the aqueous species Pt(C2H3N3)(H2O)3²⁺ (square planar, singlet, ligand bound by 1 ring N, protonated at ring N; ligand, in any protonation state: 1,2,4-triazole) was studied in B3LYP-D4/C-PCM with 12 explicit outer waters, where its mean platinum–ring nitrogen bond length equals 1.992 Å, its mean platinum–oxygen distance for inner-sphere water ligands equals 2.046 Å, its number of hydrogen bonds donated to outer-sphere water molecules equals 6 and its total number of HBs accepted from the outer solvating waters equals 1.
aqueous [Pt(C3H4N2)(H2O)3]²⁺ (square planar, singlet, ligand bound by 1 ring N, protonated at ring N; ligand, in any protonation state: pyrazole) was studied in B3LYP-D4/C-PCM with 12 explicit outer waters, where its mean platinum–ring nitrogen bond length equals 1.997 Å, its mean platinum–oxygen distance for inner-sphere water ligands equals 2.045 Å, its number of hydrogen bonds donated to outer-sphere water molecules equals 6 and its total number of HBs accepted from the outer solvating waters equals 1.